First-principles data

## Mg2ScCu (space group P4mm)
WC results
near-Fermi-level density of states (DOS, window half-width ≈ 0.2 eV): 0.598 states/eV per atom

## Al5P2As2Sb (space group I-4m2)
GGA-PBEsol results
polycrystalline shear modulus in the Voigt-Reuss-Hill approximation: 38.52 GPa
VRH Young's modulus: 98.29 GPa
elastic stiffness constant C11: 133.7 GPa
elastic stiffness constant C12: 31.64 GPa
elastic stiffness constant C13: 55.58 GPa

## C₄Si₃Ti (space group R3m, #160)
LDA results
hole conductivity effective mass (directional harmonic mean): 0.748 m_0

## Al2GeSe (space group I-42d), +3% biaxial strain in the (001) plane, other dimensions held
HSE results
calculated smallest direct gap: 1.857 eV